Calculated properties

r²SCAN+D3(BJ) gives a neutral Te vacancy (VTe) (4-fold site) in Cu₂ZrSTe₂ (No. 2) (24-site supercell, all Δμ = 0 relative to the elemental phases) (remark: doubtful: it includes the strain energy of another functional's geometry) a ΔE_f of 3.67 eV.